DFT results

| crystal | symmetry | theory | result |
|---|---|---|---|
| disulphur dinitride (S2N2) | P21/c | r2SCAN+D4 | magnitude of the lattice energy 76.4 kJ/mol; lattice energy without dispersion correction 46.1 kJ/mol |
| SiClF3 | P21 | r2SCAN+rVV10 | magnitude of the lattice energy 39.4 kJ/mol; lattice energy without dispersion correction 15.1 kJ/mol |
| Cl2F2Ge | P21/c | r2SCAN+D4 | magnitude of the lattice energy 34.8 kJ/mol |
| I6PdTe2 | P-1 | r2SCAN+rVV10 | magnitude of the lattice energy 208.6 kJ/mol |